Simulation summary

[r²SCAN] ordered Sn₀.₁₂₅Ge₀.₂₅Si₀.₆₂₅ (No. 156), Co dopant on a Si site (site 4 of 10), on 1 of 30 sublattice sites: a = 3.955 Å, c-axis lattice parameter = 26.24 Å, ⟨d⟩ from the doped site to its 4 NNs = 2.235 Å, volume change per atom = -0.866 %
[r²SCAN] Ti₃PdAl₂ (No. 65): a = 3.819 Å, b-axis lattice constant = 11.83 Å, c-axis lattice parameter = 4.173 Å